Simulation summary

PET-OMat-S (machine-learned potential) run on pyrite-type NiS2 in Pa-3, (001) surface, 8.3 Å film finished: specific surface energy = 0.23 J/m^2
DFT (PBE) run on Ga₃Al₃As₂PSb₃ (101̄0) in P31m, thickness t = 18.8 Å finished: specific surface energy = 0.41 J/m^2